First-principles data

Crystal & Symmetry & Case & Method & Remark & Result \\
\hline
In-Ga-Zn oxide (amorphous, 1:3:2 metal atomic ratio) & - & O atom (bonded to 2 Ga and 1 Zn; 3.99 Å from the defect) at an O vacancy with one H 3.6 Å away (charge -1; as H on metal; the missing O was bonded to 1 Ga and 3 Zn; the metals nearest to the vacant site are Zn at 1.2 Å, Ga at 1.6 Å, Zn at 2.4 Å, Ga at 3.0 Å and Ga at 3.5 Å) & r²SCAN & such values missed their lab check; a learned potential made the glass; metals trap two of the electrons, and in HSE06 such forms are almost never as stable as charge +1 & C_Q (e²qQ/h) of ¹⁷O 4.27 MHz; electric-field-gradient (EFG) asymmetry η 0.22 \\
reaction AlH3(N(CH3)3)* → AlH3* + N(CH3)3* on Al-terminated γ-TiAl(110) precovered with 3.7 N(CH3)2 per nm² & - & surface cell area 1.37 nm² & r²SCAN+rVV10//rev-vdW-DF2 & the same calculation in rev-vdW-DF2 missed its lab check on clean surfaces' barriers; the barrier may be far too high, as the path may not begin at the reactant's lowest pose; the layer rearranges into a higher form than its reference, and a lower one may exist; the barrier may be far too high, as the top wasn't joined to the reactant; no saddle, as the path falls straight to the products; the slab's lower magnetic state isn't used & energy of the highest point on the proposed path relative to the gas-phase reactant -0.94 eV \\
magnesium oxide MgO & Fm-3m & substitutional osmium impurity at the magnesium site (Os_Mg), total magnetic moment 2 μB for q = +2 and 1 μB for q = +1 & DD-r²SCAN & the carrier changes its orbital on the way; from an extrapolated curve; such barriers missed their lab check, and real ones can be far lower & classical thermal barrier for hole capture from the 1D configuration-coordinate model, starting charge state +1 1.03 eV \\
GeS2 in the amorphous state & - & one HF molecule, at the migration bottleneck of one glass model, centred 2.71 Å from the nearest atom before gas insertion, tightest contact 2.42 Å from guest H to host S & PBE0-D3(BJ) on r²SCAN+rVV10 geometries & not checked against measurements; a learned potential made the glass & E_TS − E_gas for permeation (TS: highest point of the easiest path through the glass, gas: free-gas reference state) -0.04 eV; diffusion energy barrier ΔE_diff (top of the easiest pathway through the glass, with the lowest-energy site as zero) 0.36 eV \\
α-cristobalite SiO2(101) surface with 4.9 single silanols/nm² & - & etch step (*O)3Si(CH3) + CF3(g) → (*O)3Si(CH2•) + CHF3(g) (CF3• taking H), 1.63 nm² surface cell & r²SCAN+rVV10 & - & position of the slab's highest filled level prior to reaction, with the vacuum level set to zero -7.98 eV; vacuum-referenced lowest unoccupied eigenvalue of the slab prior to the step -1.35 eV; out-of-plane dipole change per cell at the transition state (relative to the surface before reaction, positive outwards) -0.12 e Å \\
individual Pt adatom on Cu(111) at +1.5% (tensile) in-plane biaxial strain & - & - & PBEsol & not checked against measurements & adatom migration barrier for hopping in the most favourable direction 0.059 eV \\
amorphous ternary oxide containing indium and zinc in a mole ratio of 5 to 1 & - & O atom (bonded to 2 In and 2 Zn at 2.02 to 2.16 Å), defect-free, melt-quenched sample 7 & LAK on r²SCAN geometries & such values missed their lab check; a learned potential made the glass & C_Q (e²qQ/h) of ¹⁷O 4.10 MHz \\
gaseous GeH2(OH) & - & name: dihydrido(hydroxo)germanium & binary-encounter-Bethe (BEB) theory on G0W0 levels//ωB97X-D3(BJ) & not checked against measurements & total ionization cross section at an incident electron energy of 70 eV 6.36 Å²; total ionization cross section at an incident electron energy of 100 eV 6.13 Å²; total ionization cross section at an incident electron energy of 200 eV 4.81 Å²; total ionization cross section at an incident electron energy of 500 eV 2.80 Å²; total ionization cross section at an incident electron energy of 1000 eV 1.69 Å² \\
SiGe (F-43m) with Zn on 3.12% of the Si sites (7.3×10²⁰ cm⁻³) & - & ordered alloy, periodic array of neutral dopants, at the undoped r2SCAN lattice, no spin-orbit coupling & HSE06 on r²SCAN geometries & this method missed its lab check & calculated band gap change of the undoped host at the same hole concentration in a jellium background -0.012 eV; optical effective mass of the undoped host with the same number of holes in a jellium background 0.345 m_e; unscreened free-carrier plasma energy of the dopant-free host under p-type jellium doping to the same carrier concentration 2.42 eV \\
In-Ga-Zn oxide (amorphous, 3:2:1 metal atomic ratio) & - & O atom (bonded to 2 In and 2 Zn; 2.62 Å from the defect) at an O vacancy holding one H (charge -1; as H on metal; the missing O was bonded to 1 In, 2 Ga and 1 Zn; nearest metals Ga at 1.8 Å, In at 1.9 Å, Ga at 2.3 Å, Zn at 2.3 Å and Ga at 3.5 Å) & HSE06 on r²SCAN geometries & such values missed their lab check; a learned potential made the glass; metals trap two of the electrons, and in HSE06 such forms are almost never as stable as charge +1 & C_Q (e²qQ/h) of ¹⁷O 3.02 MHz \\
(2×1)-reconstructed Ge(100) surface with each dimer atom capped by a single H & - & band of the rock of CH2 bonded to C and N (mixed with the rock of CH3 bonded to C; one mode per cell) at the reacting site after the step Ge-H* + Hf(NEtMe)4 → Ge-NEtMe* + HfH(NEtMe)3, cell area 1.3 nm² & rev-vdW-DF2 & the product may have lower forms & ω_harm 778 cm⁻¹ \\
α-Al2O3 & R-3c & C on O's site next to Mg on Al's site, charge 0, spin 1/2, about C1 symmetry, nucleus: Al with 6 O at 1.83 to 1.98 Å, 2.88 Å from the atom with the most spin & HSE06 & the sign means little, as η is near 1 & ²⁷Al quadrupolar coupling constant 3.74 MHz; EFG asymmetry (V_xx − V_yy)/V_zz 0.95 \\